First-principles data

## sinoite (Si2N2O), B–C defect pair (B_Si–C_N), charge -1, spin 1/2, about C1 symmetry, nucleus: Si with 1 O at 1.63 Å, 2 N at 1.72 to 1.75 Å and 1 C at 1.81 Å, 1.81 Å from the atom with the most spin
PBEsol on HSE06 geometries results
Voronoi spin population of the atom: 0.027 electrons